Simulation summary

HISS + transition-state theory with a kT/h prefactor predicts that a near-interface Si dangling bond with two C and one N back-bonds at nitrided SiO$_2$ on 4H-SiC(11-20) (0.6 Å into the 4H-SiC from interface 1, total charge +1, reaction: among the atoms of Si-H, a step that forms C-H) (remark: one path at one site in one model; a more direct path may be much lower; the end differs between HSE06 and r2SCAN; the same calculation in HSE06 missed its lab check) has a log10 of the ZPE-corrected reverse rate constant in s⁻¹ at 125 °C of 10.3 and a log10 of the ZPE-corrected reverse rate constant in s⁻¹ at 400 °C of 11.6.
PBE0-D3(BJ) gives the gas-phase reaction SiF3(OMe) → SiF3 + OMe a reactant Si-O distance to the leaving group of 1.596 Å, a total Wiberg-Mayer bond index to the leaving ligand of 0.83, a relaxed force constant of the dissociating bond of 564 N/m, a Bader fragment charge of the leaving ligand before dissociation of -0.79 e and a D_e (frozen fragment geometries) of 517 kJ/mol.
rev-vdW-DF2 gives the surface reaction Ta(NH₃)Br₂(ads) → Ta(HBr)(NH₂)Br(ads) on N-terminated ε-TaN(101̄1) (remark: a lower path, on which other bonds change too, may exist; the barrier may be too low, as DFT didn't follow the whole path) a breaking N-H bond distance at the TS of 2.34 Å, a transition-state Br–H distance for the bond being formed of 1.45 Å, an absolute value of the transition-state imaginary frequency, frozen slab of 269 cm⁻¹, a net atomic Bader charges summed over the adsorbate in the transition state of -0.11 e and a ZPE correction to E_a,fwd of -0.16 eV.
DD-PBE0 gives one F atom replacing one O atom in amorphous In-Ga-Zn oxide (In:Ga:Zn atomic ratio 5:1:6) (O site, original bond lengths 1.84 Å (Ga), 2.06 Å (In), 2.16 Å (In)) (remark: a learned potential made the glass; not checked against measurements; one site in one model; includes a lasting rearrangement of the glass) a (+/−) charge transition level below the CBM of -0.51 eV.
DD-RSH-CAM gives As on W's site in 2H-WS2 in P63/mmc (remark: this method missed its lab check) an acceptor ionization energy (0/−) of 0.38 eV and a (0/−) charge transition level below the CBM of 1.24 eV.
LAK on r2SCAN geometries gives rhombohedral (R3m) InGaZnO₄ in which 6.25% of the Zn is replaced by Al ([Al] = 7.7×10²⁰ cm⁻³) (non-SOC calculation, crystal with distinct Ga and Zn layers, ordered array of charge-neutral dopants, undoped lattice constants from r2SCAN) (remark: not checked against measurements) a ΔE_V on doping (host-core aligned) of -0.059 eV, an unfolded weight at the valence band edge E_v of 85 %, an Al share of the VB edge of 0.1 %, a ΔE_C on doping (host-core aligned) of -0.021 eV, a band-unfolding weight of the CBM state of 100 % and a percentage contribution of aluminum to the conduction band minimum (CBM) of 0.4 %.
r2SCAN+rVV10 predicts that adsorbed H₂ on CH₃-terminated amorphous SiO₂, with 4.1 CH₃ per nm² bonded to surface Si (coverage 0.69 × 10¹⁴ cm⁻², molecular state) (remark: one small patch, and a learned potential made the glass) has a shortest nonbonded H···O distance between adsorbate H and surface O of 2.59 Å and a largest Δd(H-H) on adsorption of 0.003 Å.
rev-vdW-DF2 gives Ta(C₂H₅)(CH₃)₃Cl adspecies on the Al termination of Al₃Ta(110) a shortest Ta_ads–Ta_surf distance of 2.75 Å, a minimum adsorbate–surface Ta–Al distance of 2.82 Å, a minimum adsorbate–surface C–Al distance of 2.11 Å, a minimum adsorbate–surface Cl–Al distance of 2.38 Å, a maximum Ta-C bond length within the adsorbate of 2.58 Å and a r(C–C) within the adsorbate of 1.54 Å.
HSE06 on r2SCAN geometries predicts that 3C-SiC (space group F-43m) with 1.56% of the C atoms replaced by Bi (7.6×10²⁰ cm⁻³) (regularly spaced neutral dopants, constrained to the pristine r2SCAN cell, no SO coupling) (remark: this method missed its lab check) has an optical effective mass of electrons m*_opt of 0.324 m_0 and a plasma energy E_p without background dielectric screening of 1.79 eV.
r2SCAN+rVV10 predicts that initially bare NiSi(010), in the setting Pnma, whose b is the shortest axis, after adsorbing 21.3 H per nm² (1.13 nm² cell) (remark: a rebuilt layer, which a real surface needn't reach; the starting surface has a lower form) has a ⟨q_Bader⟩ before modification, lifted surface Si bonded to 4 added H of 0.28 e, a mean Bader charge of lifted surface Si bonded to 4 H from the added atoms, after modification of 2.40 e, a ⟨d(Si–Ni)⟩ before modification (unbroken back bonds, lifted surface Si bound to 4 added H) of 2.281 Å and a final mean length of the Si–Ni back bonds that survive modification, for surface Si lifted and bonded to 4 added H of 2.325 Å.
rev-vdW-DF2 gives Pt(111) with a 1,5-cyclooctadiene adlayer (1.69 nm² cell, cod: 1,5-cyclooctadiene) (remark: not checked against measurements) a ΔE_ads per adsorbate (mean, 0.6 nm^-2, negative = exothermic) of -2.30 eV, a ΔE_ads per adsorbate (mean, 1.2 nm^-2, negative = exothermic) of -2.19 eV, a ΔE_ads per adsorbate (mean, 1.8 nm^-2, negative = exothermic) of -2.13 eV and a ΔE_ads per adsorbate (mean, 3.0 nm^-2, negative = exothermic) of -1.91 eV.
LC-ωPBE-D3(BJ)/SMD//B3LYP-D4 gives the SiH(SiH₃)₂-H + Cl₂ reaction (aqueous Si-H oxidation, cluster model of Si) (one-step oxidation, [etchant] = 1 M, 3 extra explicit H2O) (remark: this method missed its lab check) a free energy of the pre-reaction complex with respect to the isolated reactants at 25 °C of 27.0 kJ/mol, a Gibbs energy of the transition state relative to the separated reactants (Si-O forms, H-Cl forms, Si-H breaks, Cl-Cl breaks and 2 H transfers, 25 °C) of 54.2 kJ/mol and a relative free energy of the product complex (PC) at 25 °C, with the sum of the isolated reactants set to zero of -302.9 kJ/mol.
scalar-relativistic r2SCAN gives a free pair of neutral copper and xenon atoms (different orbitals for different spins, lowest state found) a ⟨S²⟩ at 1.3 Å of 0.75, a ⟨S²⟩ at 1.4 Å of 0.75, a ⟨S²⟩ at 1.5 Å of 0.75, a ⟨S²⟩ at 1.6 Å of 0.75, a ⟨S²⟩ at 1.8 Å of 0.75 and a ⟨S²⟩ at 2 Å of 0.76.
GGA-PBEsol gives Pt on Ir's site at the 1/2⟨110⟩ 60° dislocation in Ir in Fm-3m (Burgers vector 1/2⟨110⟩, line along ⟨110⟩, glide plane (111), one defect per 8.1 Å of line) a nearest-neighbor distance of Pt in the bulk of 2.73 Å and a Lowdin charge of Pt, bulk of 0.30 e.
r²SCAN predicts that Zr₂CuGe₄ in Cmcm (unit cell chosen so that c < a < b) has a cell length a of 3.795 Å, a b-axis length of 33.646 Å and a length of lattice vector c of 3.776 Å.
DFT-LDA gives wurtzite AlN doped with 4.17% B on the cation sites (biaxially strained (+1%) (0001) film, single Al₄₆B₂N₄₈ SQS, coherent polarization reversal through the layered hexagonal phase) (remark: not checked against measurements) a ferroelectric switching energy barrier of 334.0 meV per formula unit and an energy of the switched state relative to the initial state, with the dopant sites unchanged of 0.0 meV per formula unit.
HSE gives F on O's site in amorphous In-Ga-Zn oxide (In:Ga:Zn = 1:2:1) (at an O site originally bonded to Ga at 1.85 Å, Zn at 1.94 Å, In at 2.27 Å) (remark: a learned potential made the glass; not checked against measurements; one site in one model) a (+/−) charge transition level below the CBM of -0.65 eV.
CCSD(T)//ωB97X-D3(BJ) predicts that the removal of one hydrogen atom from a free CF₂=CH molecule to leave CF₂C (parent molecule: 2,2-difluorovinyl radical) (remark: not checked against measurements) has a 0 K bond dissociation energy of 4.29 eV.
r2SCAN with semicore states gives an In atom (bonded to 5 O at 2.09 to 2.13 Å) in low-density amorphous InGaZnO₄ (5.53 g/cm³) (quenched, defect-free, sample ID 2) (remark: such values missed their lab check, which had only other elements; a learned potential made the glass) an indium-115 quadrupolar coupling C_Q of 224 MHz.
r2SCAN-D4//ωB97X-D3(BJ) predicts that the gas-phase dissociative electron attachment e⁻ + GeH(NH2) → GeH + NH2⁻ (remark: not checked against measurements) has a thermochemical threshold at 0 K of 3.13 eV.
r2SCAN+rVV10 predicts that wurtzite AlN doped with 50% In on the cation sites (no applied stress, one SQS realization with cell contents Al₂₄In₂₄N₄₈) (remark: this method missed its lab check) has an optical dielectric constant normal to the c-axis of 5.51 and an ε_∞,∥ of 5.75.
GGA-PBEsol predicts that Pt ad-cluster of 4 atoms on Ti(0001) (most stable horizontal arrangement) (remark: includes a change of the slab's own moment; the program warned about an electronic state; the slab's magnetism may be an artefact) has a shortest intracluster Pt–Pt distance of 2.67 Å, a minimum distance to surface Ti atoms of 2.38 Å, a net Hirshfeld spin moment of the cluster of 0.0 μB and an adhesion energy of the cluster to the support, without cluster relaxation energy (positive = attractive) of 23.14 eV.
GGA-PBEsol gives Ge/graphene (single adatom) (remark: not checked against measurements) an E_ad, free-atom reference (negative for exothermic adsorption) of -0.632 eV.
LAK on r2SCAN geometries gives an O atom (bonded to 1 Ga and 2 Zn at 1.83 to 1.97 Å) (the lower in coupling of 2 such) in non-crystalline Ga-Zn oxide of metal composition Ga:Zn = 1:1 (quenched, defect-free, sample ID 1) (remark: such values missed their lab check; a learned potential made the glass) a ¹⁷O quadrupole coupling C_Q (eQV_zz/h) of 3.48 MHz.
rev-vdW-DF2 with spin-orbit coupling gives a 3-layer stack of MoS2 in AbA BcB CbC stacking (sites lettered from the bottom, anions in capitals) (remark: not checked against measurements) a change in average atomic-site electrostatic potential from layer 1 to layer 2 (numbered from the bottom up) of -53.0 mV and a change in average atomic-site electrostatic potential from layer 2 to layer 3 (numbered from the bottom up) of -10.2 mV.
ωB97M(2)//PBE0-D3(BJ) predicts that the gas-phase reaction As(OEt)3 → As(OEt)2 + OEt (remark: not checked against measurements) has an enthalpy of bond dissociation at 298 K of 331.7 kJ/mol.
PBEsol (partly with r2SCAN force constants) + T-matrix and Boltzmann transport predicts that substitutional phosphorus on the nitrogen site in β-silicon nitride in P6₃/m (6h N site, charge +1, 1 unpaired electron, no free-carrier scattering, 1e20 defects/cm³, averaged over directions) (remark: the same calculation in r2SCAN missed its lab check on dopants that give free carriers; the defect's scattering is probably a little low; leaves out scattering by the defect's spin or reorientation; this method makes the pure crystal's conductivity far too high; rough, as an atom is too loosely held to be harmonic) has a lattice thermal conductivity at 300 K with defect scattering from force-constant changes only of 69.4 W/m·K.
r2SCAN+rVV10 gives a free-standing (100) film of 5 cation layers cut from tetragonal (P42/nmc) Hf0.5Zr0.5O2 (indexed on a 3.6 × 3.6 × 5.2 Å cell, Hf and Zr in alternate planes, bare) (remark: not checked against measurements) a mean QTAIM charge of the cations in cation plane 1 from the surface (top and bottom averaged) of 2.61 e, a mean QTAIM charge of the cations in cation plane 2 from the surface (top and bottom averaged) of 2.67 e and a mean QTAIM charge of the cations in cation plane 3 from the surface (top and bottom averaged) of 2.66 e.
HSE06//r2SCAN+rVV10 gives a rearranged form of hydroxylated hexagonal La2O3(0001), with OH, after replacing 5.0 OH per nm² by Cl (1.20 nm² cell) (remark: a rebuilt layer, which a real surface needn't reach) an energy of the highest occupied electronic state in the slab's upper half, with the vacuum level at zero of -7.30 eV and a vacuum-referenced CBM projected on the upper half of the slab of -2.22 eV.
DLPNO-CCSD(T)/CBS//B3LYP-D4 plus ωB97M-V/SMD solvation gives F⁻-induced Si–N bond scission in Si(OH)₃-N(SiH₃)₂ (a cluster representing silicon nitride) in water (associative pathway, 3 additional explicit waters, etchant concentration 1 mol/L) (remark: this method missed its lab check) a free energy of the pre-reaction complex with respect to the isolated reactants at 25 °C of 16.0 kJ/mol, a Gibbs free energy of the first transition state (Si-F bond formation) relative to the separated reactants at 25 °C of 45.4 kJ/mol, a G_rel of the 1st intermediate (adduct, T = 25 °C, referenced to separated reactants) of 28.8 kJ/mol, a free energy of the hydrogen-transfer transition state TS2 with respect to the isolated reactants at 25 °C of 86.2 kJ/mol, a relative Gibbs energy of the adduct INT2 (25 °C, separated reactants as zero) of 83.0 kJ/mol and a relative free energy of the product complex (PC) at 25 °C, with the sum of the isolated reactants set to zero of 5.4 kJ/mol.
rev-vdW-DF2 gives the CCHCHCC adsorbate on Rh(211) a Bader net charge Q_ads of -0.83 e, an adsorbate-induced work function change, one adsorbate per 1.07 nm² of -0.35 eV and an ω_max of the adsorbate (harmonic) of 3068 cm⁻¹.
r2SCAN + spin-orbit coupling + Boltzmann transport with a constant relaxation time predicts that Sr₂Rh in Fm3̄m (crystal structure from r2SCAN) (remark: the same calculation in r2SCAN missed its lab check on Hall coefficients for a constant mean free path; the lattice has imaginary phonons at 295 K in one or more functionals) has a normal Hall coefficient at 295 K (low field, negative for n-type conduction) of -2.80 ×10⁻¹⁰ m³/C.